nitrided SiO$_{2}$ layer on (11-20)-oriented 4H-SiC, C on Si's site (charge 0; 2.3 Å into the 4H-SiC from the interface; nearest its centre are C at 0.0 Å, N at 1.6 Å and C at 1.6 Å) in a stack by PBEsol on HSE06 geometries (remark: atoms' shifts narrowly missed their lab check; one small model of the interface) -> initial-state N 1s binding-energy shift caused by the defect (one atom 1.6 Å from the defect's centre) 0.54 eV, initial-state C 1s binding-energy shift caused by the defect (one atom 1.6 Å from the defect's centre) 0.76 eV, initial-state C 1s binding-energy shift caused by the defect (mean over 2 atoms 1.7 Å from the defect's centre) 0.76 eV, initial-state Si 2p binding-energy shift caused by the defect (mean over 2 atoms 2.9 Å from the defect's centre) 0.06 eV, initial-state Si 2p binding-energy shift caused by the defect (mean over 2 atoms 3.0 Å from the defect's centre, the lower in value of 2 sorts there) -0.03 eV, initial-state Si 2p binding-energy shift caused by the defect (mean over 3 atoms 3.0 Å from the defect's centre, the higher in value of 2 sorts there) 0.04 eV
SiO2 on Si3N4, regular Si atom (as a self-trapping site) (charge -2; 1.0 Å into the amorphous Si3N4 from the interface; nearest its centre are Si at 0.0 Å, O at 1.6 Å and O at 1.6 Å) in a stack by PBEsol on HSE06 geometries (remark: atoms' shifts narrowly missed their lab check; one small model of the interface; a lower structure may be missing) -> initial-state N 1s binding-energy shift caused by the defect (one atom 3.6 Å from the defect's centre) -0.85 eV, initial-state N 1s binding-energy shift caused by the defect (one atom 3.7 Å from the defect's centre) -0.94 eV, initial-state O 1s binding-energy shift caused by the defect (one atom 3.7 Å from the defect's centre) -0.98 eV
TiN(001)/monoclinic ZrO$_{2}$(010)/TiN(001) capacitor with excess oxygen (5.5 atoms/nm²), C on N's site (in the electrode's outer plane; nearest its centre are C at 0.0 Å, Ti at 2.1 Å and Ti at 2.1 Å) in a stack by PBEsol on r2SCAN geometries (remark: atoms' shifts narrowly missed their lab check; one small model of the interface) -> initial-state N 1s binding-energy shift caused by the defect (mean over 2 atoms 2.9 Å from the defect's centre) -0.04 eV, initial-state N 1s binding-energy shift caused by the defect (mean over 4 atoms 3.0 Å from the defect's centre) -0.02 eV, initial-state O 1s binding-energy shift caused by the defect (one atom 3.1 Å from the defect's centre) -0.08 eV, initial-state N 1s binding-energy shift caused by the defect (one atom 3.1 Å from the defect's centre) -0.04 eV, initial-state O 1s binding-energy shift caused by the defect (one atom 3.2 Å from the defect's centre) -0.08 eV
Al2O3 on GaN(0001), Ga vacancy (charge -2; spin moment 1 μB; 4.2 Å into the GaN from the interface at the N face (000-1) of GaN; nearest its centre are N at 2.1 Å, N at 2.1 Å and N at 2.2 Å) in a stack by PBEsol on HSE06 geometries (remark: atoms' shifts narrowly missed their lab check; one small model of the interface; the glass has partly ordered) -> initial-state N 1s binding-energy shift caused by the defect (mean over 2 atoms 2.1 Å from the defect's centre) -1.77 eV, initial-state N 1s binding-energy shift caused by the defect (one atom 2.2 Å from the defect's centre, the lower in value of 2 sorts there) -1.89 eV, initial-state N 1s binding-energy shift caused by the defect (one atom 2.2 Å from the defect's centre, the higher in value of 2 sorts there) -0.78 eV, initial-state Ga 2p binding-energy shift caused by the defect (mean over 4 atoms 3.1 Å from the defect's centre, the 3rd highest in value of 3 sorts there) -0.95 eV, initial-state Ga 2p binding-energy shift caused by the defect (mean over 2 atoms 3.1 Å from the defect's centre, the 2nd highest in value of 3 sorts there) -0.91 eV, initial-state Ga 2p binding-energy shift caused by the defect (one atom 3.1 Å from the defect's centre, the highest in value of 3 sorts there) -0.74 eV